When the (114) surface of D023 Al3Hf (I4/mmm) (slab: large) is calculated with RPBE, the RPBE adsorption energy of F is -1.752 eV. We ran RPBE on the (01-18) surface of rhombohedral C4NbZr3 (R-3m) (slab: large) and found that its RPBE adsorption energy of F is -0.898 eV. We ran RPBE on the (001) surface of orthorhombic CaHfO3 (Pnma) and found that its RPBE adsorption energy of F is 0.491 eV. When the (110) surface of CsCl-type AlNi (slab: large) is calculated with RPBE, the RPBE adsorption energy of F is -0.768 eV. When the (10-10) surface of hexagonal KMo3Te3 (P6_3/m) (slab: large) is calculated with RPBE (remark: relaxed again to a volume 10% larger than its try's), the RPBE adsorption energy of F is -0.90 eV, the ΔE_ads(NH2) at the RPBE level is 0.88 eV and the energy of adsorption of F minus that of NH2 using the Hammer–Hansen–Nørskov revised PBE (RPBE) functional is -1.78 eV. We ran RPBE on the (10-1) surface of HfTa5C6 (C2/m) (slab: large) and found that its RPBE adsorption energy of F is -1.566 eV. When the (001) surface of monoclinic C3Hf2Ta2 (C2/m) (slab: large) is calculated with RPBE, the RPBE adsorption energy of F is -2.36 eV. When the (110) surface of W (slab: large) is calculated with RPBE, the RPBE adsorption energy of F is -0.957 eV. When the (010) surface of orthorhombic NPtTi2 (Cmcm) (slab: large) is calculated with RPBE, the RPBE adsorption energy of F is -0.978 eV.